Calculated properties

LAK on r2SCAN geometries gives a Ga atom (bonded to 4 O at 1.84 to 1.94 Å) in non-crystalline In-Ga oxide of metal composition In:Ga = 1:5 (quenched, defect-free, sample ID 2) (remark: such values missed their lab check; a learned potential made the glass) a ⁷¹Ga NMR quadrupolar coupling parameter C_Q of 12.6 MHz.

HSE06 on r2SCAN geometries gives a Ga atom (bonded to 4 O; 3.69 Å from the defect) at an O vacancy holding one H (charge -1; as H on metal; the missing O was bonded to 3 Ga; nearest metals Ga at 1.4 Å, In at 2.1 Å, Zn at 2.4 Å, Ga at 3.3 Å and Ga at 3.4 Å) in amorphous mixed oxide of indium, gallium and zinc in the atomic proportions 1:3:2 (remark: such values missed their lab check; a learned potential made the glass; metals trap two of the electrons, and in HSE06 such forms are almost never as stable as charge +1; the sign means little, as η is near 1) a ⁷¹Ga NMR quadrupolar coupling parameter C_Q of -10.1 MHz.

r2SCAN meta-GGA predicts that a Ga atom (bonded to 4 O; 2.40 Å from the defect) at an O vacancy (charge +2; the missing O was bonded to 2 In and 1 Ga; nearest metals In at 2.1 Å, Ga at 2.4 Å, In at 2.8 Å, In at 3.1 Å and In at 3.5 Å) in non-crystalline In-Ga oxide of metal composition In:Ga = 3:1 (remark: such values missed their lab check; a learned potential made the glass; includes a lasting rearrangement of the glass) has a ⁷¹Ga NMR quadrupolar coupling parameter C_Q of 18.1 MHz and a quadrupolar asymmetry of 0.11.

HSE06 on r2SCAN geometries predicts that a Ga atom (bonded to 4 O; 3.86 Å from the defect) at interstitial H (charge -1; as a hydroxyl; nearest metals Ga at 2.4 Å, In at 2.5 Å, Ga at 3.0 Å, In at 3.3 Å and Ga at 3.3 Å) in amorphous mixed oxide of indium, gallium and zinc in the atomic proportions 1:2:1 (remark: such values missed their lab check; a learned potential made the glass; metals trap two of the electrons, and in HSE06 such forms are almost never as stable as charge +1; includes a lasting rearrangement of the glass) has a ⁷¹Ga NMR quadrupolar coupling parameter C_Q of 19.6 MHz.

r2SCAN meta-GGA predicts that a Ga atom (bonded to 5 O at 1.81 to 2.11 Å) in amorphous Ga2O3 (quenched, defect-free, sample ID 1) (remark: such values missed their lab check; a learned potential made the glass) has a ⁷¹Ga NMR quadrupolar coupling parameter C_Q of 21.7 MHz and a quadrupolar asymmetry of 0.19.

r2SCAN meta-GGA predicts that a Ga atom (bonded to 5 O; 3.51 Å from the defect) at an O vacancy (charge 0; the missing O was bonded to 1 In, 1 Ga and 2 Zn; nearest metals Zn at 2.1 Å, Ga at 2.2 Å, In at 2.3 Å, Zn at 2.4 Å and Zn at 3.0 Å) in InGaZnO4 (amorphous, low density, 4.75 g/cm³) (remark: such values missed their lab check; a learned potential made the glass) has a ⁷¹Ga NMR quadrupolar coupling parameter C_Q of 16.8 MHz and a quadrupolar asymmetry of 0.12.

r2SCAN with semicore states gives a Ga atom (bonded to 4 O at 1.83 to 1.97 Å) in amorphous mixed oxide of indium, gallium and zinc in the atomic proportions 2:1:2 (quenched, defect-free, sample ID 3) (remark: such values missed their lab check; a learned potential made the glass) a ⁷¹Ga NMR quadrupolar coupling parameter C_Q of 28.5 MHz.

r2SCAN with semicore states gives a Ga atom (bonded to 4 O at 1.82 to 1.88 Å) in amorphous In-Ga-Zn oxide (In:Ga:Zn = 1:1:2) (defect-free, quenched sample 3) (remark: such values missed their lab check; a learned potential made the glass) a ⁷¹Ga NMR quadrupolar coupling parameter C_Q of -10.0 MHz.

HSE06 on r2SCAN geometries predicts that a Ga atom (bonded to 4 O; 3.03 Å from the defect) at interstitial H (charge -1; as a hydroxyl; nearest metals In at 2.6 Å, In at 2.8 Å, In at 2.9 Å, Ga at 3.0 Å and In at 3.1 Å) in amorphous In-Ga-Zn oxide (In:Ga:Zn = 2:2:1) (remark: such values missed their lab check; a learned potential made the glass; the structure isn't a minimum in HSE06; metals trap two of the electrons, and in HSE06 such forms are almost never as stable as charge +1; includes a lasting rearrangement of the glass) has a ⁷¹Ga NMR quadrupolar coupling parameter C_Q of 12.6 MHz.

r2SCAN meta-GGA gives a Ga atom (bonded to 4 O; 3.16 Å from the defect) at an O vacancy holding one H (charge +1; as H on metal; the missing O was bonded to 1 In, 1 Ga and 1 Zn; nearest metals Ga at 2.0 Å, Zn at 2.0 Å, In at 2.2 Å, In at 3.2 Å and In at 3.3 Å) in amorphous In-Ga-Zn oxide (In:Ga:Zn = 4:2:3) (remark: such values missed their lab check; a learned potential made the glass; includes a lasting rearrangement of the glass) a ⁷¹Ga NMR quadrupolar coupling parameter C_Q of -6.3 MHz and a quadrupolar asymmetry of 0.32.

LAK on r2SCAN geometries predicts that a Ga atom (bonded to 5 O; 2.72 Å from the defect) at interstitial H (charge +1; as a hydroxyl; nearest metals In at 2.6 Å, Zn at 2.7 Å, In at 2.7 Å, Ga at 2.7 Å and In at 2.8 Å) in amorphous mixed oxide of indium, gallium and zinc in the atomic proportions 3:1:1 (remark: such values missed their lab check; a learned potential made the glass) has a ⁷¹Ga NMR quadrupolar coupling parameter C_Q of -16.2 MHz.

HSE06 on r2SCAN geometries gives a Ga atom (bonded to 4 O; 3.86 Å from the defect) at an O vacancy holding one H (charge +1; as H on metal; the missing O was bonded to 3 Ga; nearest metals Ga at 1.8 Å, Ga at 2.0 Å, Ga at 2.0 Å, Zn at 3.2 Å and Ga at 3.4 Å) in non-crystalline Ga-Zn oxide of metal composition Ga:Zn = 5:1 (remark: such values missed their lab check; a learned potential made the glass; includes a lasting rearrangement of the glass) a ⁷¹Ga NMR quadrupolar coupling parameter C_Q of -13.4 MHz.

r2SCAN meta-GGA predicts that a Ga atom (bonded to 4 O at 1.85 to 1.94 Å) in non-crystalline In-Ga oxide of metal composition In:Ga = 1:1 (quenched, defect-free, sample ID 1) (remark: such values missed their lab check; a learned potential made the glass; the sign means little, as η is near 1) has a ⁷¹Ga NMR quadrupolar coupling parameter C_Q of 11.4 MHz and a quadrupolar asymmetry of 0.96.

r2SCAN with semicore states gives a Ga atom (bonded to 4 O at 1.84 to 1.98 Å) in amorphous Ga-Zn oxide (Ga:Zn = 1:1) (defect-free, quenched sample 2) (remark: such values missed their lab check; a learned potential made the glass) a ⁷¹Ga NMR quadrupolar coupling parameter C_Q of 26.3 MHz.

HSE06 on r2SCAN geometries predicts that a Ga atom (bonded to 4 O; 3.80 Å from the defect) at an O vacancy holding two H (charge 0; as two H on metals; the missing O was bonded to 1 In, 1 Ga and 2 Zn; nearest metals Zn at 1.9 Å, Ga at 1.9 Å, Zn at 2.2 Å, In at 2.8 Å and Ga at 3.4 Å) in amorphous In-Ga-Zn oxide (In:Ga:Zn = 3:1:2) (remark: such values missed their lab check; a learned potential made the glass) has a ⁷¹Ga NMR quadrupolar coupling parameter C_Q of 11.5 MHz.